Lu-doped wurtzite AlN with Lu on 33.3% of cation sites, (0001) layer biaxially strained by +1%, one quasi-random Al32Lu16N48 structure, one polar domain by LDA (remark: the same calculation in r2SCAN+rVV10 missed its lab check) → piezoelectric constant d33,f of a clamped film (along its normal) 13.34 pm/V